Calculated properties

Ag2La2O2TeSe [P4mm, no. 99], Va_{Te} center by HSE06 → (2+/+) thermodynamic transition level above the valence band edge 0.62 eV, (2+/+) thermodynamic transition level below the conduction band edge 1.42 eV, (+/0) thermodynamic transition level above the valence band edge 0.63 eV, (+/0) thermodynamic transition level below the conduction band edge 1.41 eV
trirutile-type lithium hexafluorogermanate, Tm_{Li} center by r2SCAN with HSE06 band edges (remark: 4f levels left out) → (2+/0) thermodynamic transition level above the valence band edge 5.66 eV, (2+/0) thermodynamic transition level below the conduction band edge 3.15 eV, (0/2-) thermodynamic transition level above the valence band edge 7.13 eV, (0/2-) thermodynamic transition level below the conduction band edge 1.68 eV